DFT results

clean (0001) surface of cobalt, surface Co atom (bonded to H and 9 Co, and to C of the adsorbate; 0.1 Å above the adsorbate-free surface's top heavy atom) beside intact adsorbed AlMe2Cl, at a coverage of 1.19/nm² by PBEsol ΔSCF on r²SCAN+rVV10 geometries (remark: its lab check passed, but had no case like this; partly dissociated, with a bond stretched by over 18%; its calibration, in a metal, may not carry over; at best metastable, as a reacted form is lower; about the mean of a spin-split line) → core-level Co 2p3/2 binding energy (from the Fermi level, calibrated to one measured line) 778.20 eV